DFT results

With r2SCAN shifted to the HSE06 gap, we obtain for Rb2GeTeO6 (R3) a RI at 589 nm (polarization ⊥ c) of 1.79 and a c-axis refractive index at 589 nm of 1.76. With r2SCAN shifted to the HSE06 gap+SOC, we obtain for AgBiO₈W₂ (I-4) a RI at 589 nm (polarization ⊥ c) of 2.35 and a c-axis refractive index at 589 nm of 2.26. Calculations on TlAlF4 (I4/mcm) with r2SCAN shifted to the HSE06 gap yield a RI at 589 nm (polarization ⊥ c) of 1.73 and a c-axis refractive index at 589 nm of 1.66. With r2SCAN+rVV10 shifted to the HSE06 gap, we obtain for C₁₄H₁₄ClN₃O₂ (P2₁) a refractive index for 589 nm light polarised parallel to the b-axis of 1.67, a n (λ = 589 nm, E at 37° to a) of 1.79 and a principal index of refraction at λ = 589 nm with vibration direction 32° from c of 2.11. Calculations on FeO₃Y (R-3c) with r2SCAN+U shifted to the HSE06 gap yield a RI at 589 nm (polarization ⊥ c) of 2.29 and a c-axis refractive index at 589 nm of 2.19. With r2SCAN+rVV10 shifted to the HSE06 gap, we obtain for K₃PmS₆Y₂ (C2/m) a refractive index n for 589 nm light polarised normal to (001) of 2.16, a refractive index for 589 nm light polarised parallel to the b-axis of 2.29 and a refractive index along the a axis at 589 nm of 2.29. Calculations on K2CuH2F8 (P21/c) with r2SCAN shifted to the HSE06 gap yield a refractive index for 589 nm light polarised parallel to the b-axis of 1.62, a n (λ = 589 nm, E nearly ⊥ ab) of 1.67 and a n (λ = 589 nm, E at 6° to a) of 1.68. With r2SCAN+rVV10 shifted to the HSE06 gap, we obtain for Cl₆LiPuSr (P-31c) a RI at 589 nm (polarization ⊥ c) of 1.69 and a c-axis refractive index at 589 nm of 1.67. Calculations on EuGaO₁₂Rb₂Si₄ (C2/c) with r2SCAN shifted to the HSE06 gap yield a n (λ = 589 nm, E at 5° to a) of 1.54, a refractive index for 589 nm light polarised parallel to the b-axis of 1.55 and a n (λ = 589 nm, E nearly ⊥ ab) of 1.57. With r2SCAN+rVV10 shifted to the HSE06 gap, we obtain for RbNaTl2I4 (P2/m) a refractive index for 589 nm light polarised parallel to the b-axis of 2.13, a n (λ = 589 nm, E at 11° to a) of 2.14 and a principal index of refraction at λ = 589 nm with vibration direction 30° from c of 2.15. Calculations on F₆Fr₂Ru (P-3m1) with r2SCAN shifted to the HSE06 gap yield a RI at 589 nm (polarization ⊥ c) of 1.65 and a c-axis refractive index at 589 nm of 1.62. Calculations on Ac₂ErRb₃Se₆ (C2/m) with r2SCAN+rVV10 shifted to the HSE06 gap yield a refractive index n for 589 nm light polarised normal to (001) of 2.22, a refractive index for 589 nm light polarised parallel to the b-axis of 2.35 and a refractive index along the a axis at 589 nm of 2.35. With r2SCAN shifted to the HSE06 gap, we obtain for Be₅Se₂Te₃ (I-4m2) a RI at 589 nm (polarization ⊥ c) of 2.65 and a c-axis refractive index at 589 nm of 2.66. Calculations on KYGe2O6 (C2/c) with r2SCAN shifted to the HSE06 gap yield a principal index of refraction at λ = 589 nm with vibration direction 15° from c of 1.72, a refractive index for 589 nm light polarised parallel to the b-axis of 1.75 and a n (λ = 589 nm, E at 29° to a) of 1.75. With r2SCAN+U shifted to the HSE06 gap, we obtain for messelite Ca₂Fe(PO₄)₂·2H₂O a principal index of refraction at λ = 589 nm with vibration direction 39° from c of 1.68, an index of refraction at 589 nm along a principal axis tilted 49° from b of 1.69 and an index of refraction at 589 nm along a principal axis tilted 47° from b of 1.70. With r2SCAN shifted to the HSE06 gap, we obtain for AgO₃V (P2₁/m) a refractive index n for 589 nm light polarised normal to (001) of 2.18, a refractive index for 589 nm light polarised parallel to the b-axis of 2.31 and a refractive index along the a axis at 589 nm of 2.64. With r2SCAN+U shifted to the HSE06 gap, we obtain for Ca₂CoNb₂O₈ (C2/c) a n (λ = 589 nm, E at 24° to a) of 2.13, a refractive index for 589 nm light polarised parallel to the b-axis of 2.16 and a principal index of refraction at λ = 589 nm with vibration direction 25° from c of 2.20. Calculations on At₂InTl (R-3m) with r2SCAN shifted to the HSE06 gap+SOC yield a RI at 589 nm (polarization ⊥ c) of 3.92 and a c-axis refractive index at 589 nm of 3.93. Calculations on F₃OV (P4₁) with r2SCAN shifted to the HSE06 gap yield a RI at 589 nm (polarization ⊥ c) of 1.82 and a c-axis refractive index at 589 nm of 1.81. With r2SCAN shifted to the HSE06 gap, we obtain for CCsO₅Pu (P6₃/mmc) a RI at 589 nm (polarization ⊥ c) of 1.64 and a c-axis refractive index at 589 nm of 1.80. With r2SCAN shifted to the HSE06 gap, we obtain for Dy₂HoNa₃S₆ (C2/m) a refractive index n for 589 nm light polarised normal to (001) of 2.22, a refractive index along the a axis at 589 nm of 2.36 and a refractive index for 589 nm light polarised parallel to the b-axis of 2.36. With r2SCAN+rVV10 shifted to the HSE06 gap, we obtain for LaSe₆Y₃ (P2₁/m) a n (λ = 589 nm, E at 25° to a) of 2.93, a refractive index for 589 nm light polarised parallel to the b-axis of 2.95 and a principal index of refraction at λ = 589 nm with vibration direction 44° from c of 2.98. With r2SCAN shifted to the HSE06 gap, we obtain for GeO₆SrTe (P312) a RI at 589 nm (polarization ⊥ c) of 1.82 and a c-axis refractive index at 589 nm of 1.77. Calculations on C18H16N2S4 (P21/c) with r2SCAN+rVV10 shifted to the HSE06 gap yield a refractive index for 589 nm light polarised parallel to the b-axis of 1.96, a principal index of refraction at λ = 589 nm with vibration direction 36° from c of 1.98 and a n (λ = 589 nm, E at 51° to a) of 2.12. Calculations on CuC₃NH₄I (P-1) with r2SCAN+rVV10 shifted to the HSE06 gap yield a n (λ = 589 nm, E at 25° to a) of 2.00, a principal index of refraction at λ = 589 nm with vibration direction 25° from c of 2.15 and an index of refraction at 589 nm along a principal axis tilted 54° from b of 2.39. With r2SCAN shifted to the HSE06 gap, we obtain for Li₂Na₂S₄Ti (I-42m) a RI at 589 nm (polarization ⊥ c) of 2.05 and a c-axis refractive index at 589 nm of 2.00. Calculations on MgTiPt2Sb2 (I-42d) with r2SCAN shifted to the HSE06 gap yield a RI at 589 nm (polarization ⊥ c) of 4.68 and a c-axis refractive index at 589 nm of 4.76. Calculations on Sb2Se (P1) with r2SCAN+rVV10 shifted to the HSE06 gap yield an index of refraction at 589 nm along a principal axis tilted 43° from b of 3.07, a n (λ = 589 nm, E at 21° to a) of 4.51 and a principal index of refraction at λ = 589 nm with vibration direction 14° from c of 5.15. Calculations on C₁₀H₁₀O₃ (P-1) with r2SCAN+rVV10 shifted to the HSE06 gap yield a n (λ = 589 nm, E at 46° to a) of 1.53, a principal index of refraction at λ = 589 nm with vibration direction 30° from c of 1.85 and a n (λ = 589 nm, E at 44° to a) of 2.57. With r2SCAN+rVV10 shifted to the HSE06 gap, we obtain for BiKLiTl (R3m) a RI at 589 nm (polarization ⊥ c) of 4.77 and a c-axis refractive index at 589 nm of 3.69. With r2SCAN+rVV10 shifted to the HSE06 gap, we obtain for C12H10HgSe2 (P21/c) a principal index of refraction at λ = 589 nm with vibration direction 13° from c of 2.06, a refractive index for 589 nm light polarised parallel to the b-axis of 2.08 and a n (λ = 589 nm, E at 26° to a) of 2.35. With r2SCAN shifted to the HSE06 gap+SOC, we obtain for BeMgTe₂ (P-4m2) a RI at 589 nm (polarization ⊥ c) of 2.59 and a c-axis refractive index at 589 nm of 2.61.